Calculated properties

compound	symmetry	case	method	remark	result
trigonal NaAg2TlSe2	No. 164	-	GAM	-	GH 7.85 GPa; aggregate Young's modulus Y (VRH) 21.25 GPa; second-order elastic constant C11 55.00 GPa; second-order elastic constant C12 35.28 GPa; second-order elastic constant C13 12.18 GPa; second-order elastic constant C33 23.24 GPa
orthorhombic CuBi	No. 51	(001) biaxial strain, ε = +1%	LDA	doubtful	N(E) within ~0.2 eV of EF 0.348 states/eV per atom